Si dangling bond back-bonded to three Si atoms near the Si2N2O/Si(001) interface, 1.0 Å into the Si from interface 2, total charge 0, reaction: Si• + H2O → Si-OH + H; HSE (remark: one path at one site in one model; the bonds that change differ from those named; the released atom ends up bonded, not free; not checked against measurements); TS energy referenced to the separated reactants, neutral dangling bond and gas-phase H2O: 1.46 eV; energy change from the isolated neutral dangling bond and gaseous H2O to the final state: 0.16 eV
near-interface Ge DB (three O back bonds) in nitrided GeO2 on Ge(001), 5.1 Å into the amorphous GeO2 from interface 1, total charge 0, reaction: Ge• + H2O → Ge-OH + H; HISS (remark: one path at one site in one model; the released atom ends up bonded, not free; an end point may not be fully relaxed; more than one step, with one saddle converged; not checked against measurements); TS energy referenced to the separated reactants, neutral dangling bond and gas-phase H2O: 1.61 eV